Computed values

Vanadium incorporated on the Mo sublattice in barium cobalt molybdenum oxide (Ba2CoMoO6) [Fm-3m] (on 1 of 4 sublattice sites) was studied in DFT (r2SCAN) (remark: doubtful: the reference from which the result counts may be unsound), where its ΔE$_{sub}$ equals -0.4 eV. $\mathrm{Cd_{Nb}}$ in double perovskite strontium aluminum niobate (1 out of 4) was studied in SevenNet-0 (machine-learned potential), where its ΔE$_{sub}$ equals 10.4 eV. $\mathrm{Zn_{Ga}}$ in SrGaSi [P$\bar{6}$m2, hexagonal] (1 out of 8) was studied in DFT (r2SCAN), where its electronic density of states near the Fermi level (within about 0.4 eV) equals 0.319 states/eV per atom. Within DFT (r2SCAN), neutral $\mathrm{Va_{Ga}}$ (site 2 of 2) in Ga$_3$AlN$_4$ [I$\bar{4}$2m, tetragonal] (supercell of 32 atoms) is found to have a computed width of the largest electronic gap close to E$_F$ of 1.444 eV and a computed occupied-unoccupied gap of 0.000 eV. In experiments on Al0.25Ga0.75N (alloy, amorphous), the optical gap is 4.1 eV (film, from transmission cutoff near 300 nm, UV-visible transmission). Within optB88-vdW, a NaMoF$_6$(001) slab [Fm$\bar{3}$m, cubic] (12.5 Å thick film) (remark: doubtful: it includes the strain energy of another functional's geometry) is found to have a surface energy σ of 0.2 J/m2. $\mathrm{Ir_{Ti}}$ in cubic strontium titanate (1 out of 8) was studied in DFT (r2SCAN), where its a-axis length equals 3.911 angstrom, its average bond length at the dopant site (6 nearest neighbors) equals 1.977 angstrom and its relative variation of the volume per atom equals 0.294 %. The (001) surface of Pd6CuGa5 [P2/m] (6.1 Å film) was studied in hybrid DFT (HSE06), where its computed bandgap equals 0.0 eV. The (010) surface of CdZn2Te3 [Imm2] (19.7 Å film) was studied in vdW-DF2 (remark: doubtful: it includes the strain energy of another functional's geometry), where its surface energy σ equals 0.3 J/m2.